- ordered Zn0.4Cd0.6S0.6Te0.4 (R3m): GGA-PBEsol formation energy -0.51 eV/atom
- SbSeBr (P3m1): rev-vdW-DF2 (remark: doubtful) lattice thermal conductivity along the c axis at 300 K 0.861 W/(m K)
- SrFe2O6 (P-31m): PBEsol0 (remark: not the ground state) volume 11.9 Å³/atom
- Mo4Pt3Ag (Cmm2): EAM (force field) volume 16.3 Å³/atom